With r²SCAN, we obtain for orthorhombic CuPbO$_2$ [Imma, orthorhombic] an E$_f$ of -1.0 eV/atom.
With r²SCAN, we obtain for tetragonal Nd₂TiVO₆ [P4/mnc] an E$_f$ of -3.3 eV/atom.
With r²SCAN+U+rVV10, we obtain for hexagonal FeCoHoCl$_7$ [P6$_3$mc, hexagonal] an E$_f$ of -1.5 eV/atom.
With r²SCAN, we obtain for trigonal Mn$_4$SiB [P3m1, trigonal] an E$_f$ of -0.1 eV/atom.
Calculations on monoclinic AlScCa$_3$Sb$_4$ [C2/m, monoclinic] with r²SCAN yield an E$_f$ of -1.0 eV/atom.
Calculations on monoclinic WTaFeMnSr$_2$Ba$_2$O$_{12}$ [Cc, monoclinic] with r²SCAN yield an E$_f$ of -2.8 eV/atom.
With r²SCAN+U, we obtain for monoclinic CrAl$_4$Cu$_8$GeO$_{14}$ [Cm, monoclinic] an E$_f$ of -1.9 eV/atom.
With r²SCAN+rVV10, we obtain for trigonal Al$_2$ZnGeSe$_6$ [P-31m, trigonal] an E$_f$ of -0.6 eV/atom.
With r²SCAN, we obtain for hexagonal RuVAs [P-62m, hexagonal] an E$_f$ of -0.4 eV/atom.
Calculations on Cu2MnTiO6 [P21/m] with r²SCAN+U yield an E$_f$ of -1.8 eV/atom.
Calculations on monoclinic IrAuO$_4$ [C2/m, monoclinic] with r²SCAN+rVV10 yield an E$_f$ of -0.5 eV/atom.
With r²SCAN+rVV10, we obtain for NbSe [Pnma] an E$_f$ of -0.9 eV/atom.
With r²SCAN, we obtain for monoclinic HfZn$_2$O$_4$ [C2/m, monoclinic] an E$_f$ of -2.5 eV/atom.
With r²SCAN, we obtain for tetragonal Al$_2$BeSiN$_4$ [I-42m, tetragonal] an E$_f$ of -1.5 eV/atom.
Calculations on triclinic InAu$_2$LaO$_4$ [P-1, triclinic] (non-spin-polarized) with r²SCAN yield an E$_f$ of -1.7 eV/atom.
Calculations on SnS3 [P-1] with r²SCAN+rVV10 yield an E$_f$ of -0.4 eV/atom.